Simulation summary

## rhombohedral TiNiSi4 (space group R-3m, #166)
PET-OMat-S (machine-learned potential) results
elastic constant C44: 89.73 GPa
Poisson's ratio (Hill average): 0.276
longitudinal speed of sound in a polycrystal: 7.124 km/s
transverse speed of sound in a polycrystal: 3.966 km/s
elastic Debye temperature: 535.0 K

## rhombohedral CsSbTe2 (space group R3m, #160)
PET-MAD-S 1.6 (machine-learned potential) results
elastic constant C44: 16.15 GPa
Poisson's ratio (Hill average): 0.283
longitudinal speed of sound in a polycrystal: 2.782 km/s
transverse speed of sound in a polycrystal: 1.530 km/s
elastic Debye temperature: 148.4 K

## tetragonal ordered InP0.75Sb0.25 (space group I-42m, #121)
PET-OMat-S (machine-learned potential) results
elastic constant C44: 37.85 GPa
Poisson's ratio (Hill average): 0.267
Vickers hardness (empirical estimate): 4.264 GPa
longitudinal speed of sound in a polycrystal: 4.270 km/s
transverse speed of sound in a polycrystal: 2.408 km/s
elastic Debye temperature: 260.4 K

## CdZnSnSe4 (space group I-4)
PET-MAD-S 1.6 (machine-learned potential) results
elastic constant C44: 27.18 GPa
Poisson's ratio (Hill average): 0.263
longitudinal speed of sound in a polycrystal: 3.326 km/s
transverse speed of sound in a polycrystal: 1.886 km/s
elastic Debye temperature: 206.9 K

## Y2NiZn (space group P4/mmm)
MACE-MPA-0 (machine-learned potential) results
elastic constant C44: 28.10 GPa
Poisson's ratio (Hill average): 0.315
longitudinal speed of sound in a polycrystal: 4.188 km/s
transverse speed of sound in a polycrystal: 2.178 km/s
elastic Debye temperature: 262.4 K

## cubic ScPdCuSn (space group F-43m, #216)
DFT-PBEsol results
elastic constant C44: 67.46 GPa
Drude plasma energy (mean over directions): 4.266 eV
resistivity times mean free path, ρλ (mean over directions): 15.58 10⁻¹⁶ Ω m²
Poisson's ratio (Hill average): 0.384

## hexagonal Zr4B2SnGe (space group P-6m2, #187)
PET-MAD-S 1.6 (machine-learned potential) results
elastic constant C44: 82.36 GPa
Poisson's ratio (Hill average): 0.229
longitudinal speed of sound in a polycrystal: 5.494 km/s
transverse speed of sound in a polycrystal: 3.256 km/s
elastic Debye temperature: 404.9 K

## tetragonal Li2MgHgBi2 (space group P-4m2, #115)
DFT-PBEsol results
elastic constant C44: 18.36 GPa
Poisson's ratio (Hill average): 0.302
longitudinal speed of sound in a polycrystal: 2.845 km/s
transverse speed of sound in a polycrystal: 1.514 km/s
elastic Debye temperature: 169.8 K

## tetragonal ordered In0.8Al0.2N (space group I-4m2, #119)
GFN1-xTB (tight binding) results
elastic constant C44: 37.75 GPa
Poisson's ratio (Hill average): 0.323
Vickers hardness (empirical estimate): 4.886 GPa
longitudinal speed of sound in a polycrystal: 4.659 km/s
transverse speed of sound in a polycrystal: 2.383 km/s
elastic Debye temperature: 314.0 K

## trigonal Fr2ZnCdI6 (space group P-3m1, #164)
DFT-PBEsol results
elastic constant C44: -0.78 GPa

## tetragonal MgBeSn2P4 (space group I-4, #82)
PET-OMAD-S (machine-learned potential) results
elastic constant C44: 42.02 GPa
Poisson's ratio (Hill average): 0.291
longitudinal speed of sound in a polycrystal: 5.397 km/s
transverse speed of sound in a polycrystal: 2.930 km/s
elastic Debye temperature: 347.3 K

## tetragonal ordered CdS0.4Te0.6 (space group I-4m2, #119)
Stillinger-Weber (force field) results
elastic constant C44: 29.35 GPa
Poisson's ratio (Hill average): 0.280
longitudinal speed of sound in a polycrystal: 3.810 km/s
transverse speed of sound in a polycrystal: 2.105 km/s
elastic Debye temperature: 224.5 K

## tetragonal Sc2HfMn (space group P4/mmm, #123)
MACE-MPA-0 (machine-learned potential) results
elastic constant C44: 41.73 GPa
Poisson's ratio (Hill average): 0.257
longitudinal speed of sound in a polycrystal: 3.626 km/s
transverse speed of sound in a polycrystal: 2.074 km/s
elastic Debye temperature: 251.6 K

## InRh2Si (space group P4/mmm)
MACE-MPA-0 (machine-learned potential) results
elastic constant C44: 44.81 GPa
Poisson's ratio (Hill average): 0.331
longitudinal speed of sound in a polycrystal: 5.064 km/s
transverse speed of sound in a polycrystal: 2.546 km/s
elastic Debye temperature: 345.3 K

## rhombohedral MgCdC2N4 (space group R-3m, #166), superlattice with a 1 + 1 repeat
PET-OMat-S (machine-learned potential) results
elastic constant C44: 15.48 GPa
Poisson's ratio (Hill average): 0.353

## tetragonal Mg2LiNi (space group P4/mmm, #123)
PET-OMat-S (machine-learned potential) results
elastic constant C44: 39.62 GPa
Poisson's ratio (Hill average): 0.284
longitudinal speed of sound in a polycrystal: 5.509 km/s
transverse speed of sound in a polycrystal: 3.024 km/s
elastic Debye temperature: 399.6 K

## rhombohedral NaClF6 (space group R-3, #148)
DFT (r2SCAN) results
elastic constant C44: 13.41 GPa

## CaPt3B2 (space group P6/mmm)
SevenNet-l3i5 (machine-learned potential) results
elastic constant C44: 20.86 GPa
Poisson's ratio (Hill average): 0.401
longitudinal speed of sound in a polycrystal: 4.257 km/s
transverse speed of sound in a polycrystal: 1.731 km/s
elastic Debye temperature: 240.1 K

## rhombohedral InGeSb (space group R-3m, #166)
PET-OMAD-S (machine-learned potential) results
elastic constant C44: 18.09 GPa
Poisson's ratio (Hill average): 0.315
Vickers hardness (empirical estimate): 2.701 GPa
longitudinal speed of sound in a polycrystal: 3.454 km/s
transverse speed of sound in a polycrystal: 1.795 km/s
elastic Debye temperature: 190.7 K

## Li2Cd2PSb (space group R3m)
DFT-PBEsol results
elastic constant C44: 28.54 GPa
Poisson's ratio (Hill average): 0.258
longitudinal speed of sound in a polycrystal: 4.147 km/s
transverse speed of sound in a polycrystal: 2.369 km/s
elastic Debye temperature: 283.2 K

## tetragonal La2CuZnN (space group P4/mmm, #123)
PET-OMat-S (machine-learned potential) results
elastic constant C44: 38.11 GPa
highest zone-centre vibration of the computed cell: 586.4 cm⁻¹
Poisson's ratio (Hill average): 0.291
longitudinal speed of sound in a polycrystal: 4.315 km/s
transverse speed of sound in a polycrystal: 2.345 km/s
elastic Debye temperature: 282.6 K

## AuGaSnS4 (space group I-4)
PET-OMAD-S (machine-learned potential) results
elastic constant C44: 24.17 GPa
Poisson's ratio (Hill average): 0.288
longitudinal speed of sound in a polycrystal: 3.355 km/s
transverse speed of sound in a polycrystal: 1.831 km/s
elastic Debye temperature: 214.1 K

## trigonal TaTi2N3 (space group P31m, #157)
PET-OMAD-S (machine-learned potential) results
elastic constant C44: 50.05 GPa
Poisson's ratio (Hill average): 0.368
longitudinal speed of sound in a polycrystal: 6.418 km/s
transverse speed of sound in a polycrystal: 2.931 km/s
elastic Debye temperature: 427.4 K

## rhombohedral Hg2Zn3S2Se3 (space group R3m, #160)
PET-OMat-S (machine-learned potential) results
elastic constant C44: 19.77 GPa
Poisson's ratio (Hill average): 0.319
longitudinal speed of sound in a polycrystal: 3.685 km/s
transverse speed of sound in a polycrystal: 1.901 km/s
elastic Debye temperature: 217.0 K

## hexagonal LiTaO2 (space group P63/mmc, #194)
PET-OMAD-S (machine-learned potential) results
elastic constant C44: 61.47 GPa
Poisson's ratio (Hill average): 0.194
longitudinal speed of sound in a polycrystal: 5.584 km/s
transverse speed of sound in a polycrystal: 3.441 km/s
elastic Debye temperature: 536.0 K

## Cd3IrAu2 (space group P4/mmm)
MACE-MPA-0 (machine-learned potential) results
remark: doubtful: it relaxed to a cell whose proportions differ from the given one's by over 8%
elastic constant C44: 39.51 GPa
Poisson's ratio (Hill average): 0.382
longitudinal speed of sound in a polycrystal: 3.197 km/s
transverse speed of sound in a polycrystal: 1.399 km/s
elastic Debye temperature: 177.7 K

## rhombohedral BaWF6 (space group R-3m, #166)
DFT-PBEsol results
remark: doubtful: it relaxed to a cell whose proportions differ from the given one's by over 8%
elastic constant C44: 12.84 GPa
Poisson's ratio (Hill average): 0.362
longitudinal speed of sound in a polycrystal: 3.584 km/s
transverse speed of sound in a polycrystal: 1.666 km/s
elastic Debye temperature: 227.6 K

## CaPtCu4 (space group P-6m2)
PET-OMAD-S (machine-learned potential) results
elastic constant C44: 50.05 GPa
Poisson's ratio (Hill average): 0.311
longitudinal speed of sound in a polycrystal: 4.487 km/s
transverse speed of sound in a polycrystal: 2.351 km/s
elastic Debye temperature: 316.6 K

## tetragonal SrMg2InZn (space group I4mm, #107)
PET-OMAD-S (machine-learned potential) results
elastic constant C44: 26.02 GPa
Poisson's ratio (Hill average): 0.361

## tetragonal ordered SrS0.8Te0.2 (space group I4/m, #87)
PET-MAD-S 1.6 (machine-learned potential) results
elastic constant C44: 23.90 GPa
highest zone-centre vibration of the computed cell: 237.2 cm⁻¹
Poisson's ratio (Hill average): 0.234
longitudinal speed of sound in a polycrystal: 4.790 km/s
transverse speed of sound in a polycrystal: 2.823 km/s
elastic Debye temperature: 301.4 K

## rhombohedral ordered Sc0.5In0.5N (space group R-3m, #166)
PET-MAD-S 1.6 (machine-learned potential) results
elastic constant C44: 89.94 GPa
Poisson's ratio (Hill average): 0.253
longitudinal speed of sound in a polycrystal: 7.267 km/s
transverse speed of sound in a polycrystal: 4.177 km/s
elastic Debye temperature: 604.9 K

## H4SnNBr3 (space group R3)
MACE-MPA-0 (machine-learned potential) results
elastic constant C44: 3.62 GPa
Poisson's ratio (Hill average): 0.343
longitudinal speed of sound in a polycrystal: 2.285 km/s
transverse speed of sound in a polycrystal: 1.117 km/s
elastic Debye temperature: 130.8 K